[PBE] InGaNAs (11-20) surface (#160), 7.6 Å film: mean distance to the closest neighbouring atom = 2.105 angstrom, slab thickness d between the centres of the outermost atoms = 6.801 angstrom, smallest interatomic separation = 1.872 angstrom